Crystal, Symmetry, System, Functional, Result
Ti₅Ge₃, P6₃/mcm, -, r2SCAN, calculated density 5.92 g/cm³; energy above the convex hull of competing phases -44 meV per atom; cohesive energy of the solid 5.13 eV atom⁻¹; DOS at E_F 0.55 per eV per atom
NaCuZrSe3, Pnma, -, r2SCAN, calculated density 5.10 g/cm³; energy above the convex hull of competing phases -25 meV per atom; cohesive energy of the solid 4.29 eV atom⁻¹
Bi₃ScS₆, P2₁/m, spin-unpolarized, r2SCAN, calculated density 6.07 g/cm³; cohesive energy of the solid 3.66 eV atom⁻¹
Ca₂BeN₂, P2₁/c, -, r2SCAN, calculated density 2.73 g/cm³; energy above the convex hull of competing phases 102 meV per atom; cohesive energy of the solid 4.55 eV atom⁻¹
Ti2NbAlB8, P6/mmm, -, r2SCAN, calculated density 4.80 g/cm³; energy above the convex hull of competing phases 34 meV per atom; cohesive energy of the solid 6.48 eV atom⁻¹; DOS at E_F 0.22 per eV per atom
L21 Ru₂FeSn, -, -, r2SCAN, calculated density 10.57 g/cm³; energy above the convex hull of competing phases -38 meV per atom; cohesive energy of the solid 5.21 eV atom⁻¹; DOS at E_F 0.47 per eV per atom
Sr₃₂V₇WN₃₂, P1, -, r2SCAN, calculated density 4.66 g/cm³; energy above the convex hull of competing phases 23 meV per atom; cohesive energy of the solid 4.59 eV atom⁻¹
YRh₃As₂, C2/m, -, r2SCAN, calculated density 9.08 g/cm³; energy above the convex hull of competing phases 1 meV per atom; cohesive energy of the solid 5.30 eV atom⁻¹; DOS at E_F 0.28 per eV per atom